Computed values

formula & system & theory & mean bond distance of the stretching bonds [Å] \\
\hline
OH-terminated α-cristobalite SiO$_2$(101) with 4.9 single Si-OH groups per nm² & band of the antisymmetric C-H stretch of CH3 bonded to Si (6 modes per cell) at the reacting site before the step O-SiMe3* + SiCl4 → O-SiCl3* + SiMe3Cl (earlier: SiMe3(NMe2) binds at O-H and loses NMe2 as HNMe2), 1.6 nm² cell & rev-vdW-DF2 & 1.103 \\